Simulation summary

- Ni3AgIn2 (P-6m2), Si substituting for In (6-fold site), 1 in 12: PET-OMat-S (machine-learned potential) ΔE_sub -0.2 eV
- MgAu2AgAl2 (P-3m1): r²SCAN average volume per atom 17 A^3/atom
- BaHfS3 (#167), La_Ba center, substitution level 1/6: HSE calculated largest energy gap near the Fermi level 1.980 eV, calculated electronic gap between occupied and empty levels 0.000 eV
- ordered In0.8Al0.2As(1 0 0) slab (#82), t_film = 9.5 Å: GGA-PBEsol surface formation energy 0.8 J m-2
- Ni3P(0 0 1) slab (#63), t_film = 9.9 Å: OFR2 (remark: doubtful: it includes the strain energy of another functional's geometry) surface formation energy 2.1 J m-2
- SbAlTe3(0 1 0) slab (#11), t_film = 6.1 Å: LDA VBM depth below vacuum 5.5 eV
- In4Al2N5As (#8), Ga_Al center (4-fold site), substitution level 1/6: HISS D(E) averaged from about 0.4 eV below to about 0.4 eV above EF 0.037 states/eV per atom
- Cd4S3Se (R3m), neutral Cd vacancy (site 1 of 8), 48-atom cell: r²SCAN calculated largest energy gap near the Fermi level 1.169 eV, calculated electronic gap between occupied and empty levels 0.000 eV
- La3PdAl3Si2 (P31m), Sn substituting for Si, 1 in 12: r²SCAN lattice constant a 7.256 Å, c lattice constant 4.455 Å, average distance from the dopant site to its 9 nearest neighbors 3.130 Å, volumetric strain based on volume per atom 1.057 %
- La2O (#123): r²SCAN D(E) averaged from about 0.4 eV below to about 0.4 eV above EF 0.876 states/eV per atom
- Ba2WAlO6 (#225), Zn_Al center, substitution level 1/4: HSE (remark: doubtful: the run may have ended in a false, metastable or unconverged electronic or spin state) D(E) averaged from about 0.4 eV below to about 0.4 eV above EF 0.209 states/eV per atom
- ZrCuGa (P-6m2), neutral Ga-on-Zr antisite (site 2 of 2), 36-atom cell: GGA-PBEsol D(E) averaged from about 0.4 eV below to about 0.4 eV above EF 0.502 states/eV per atom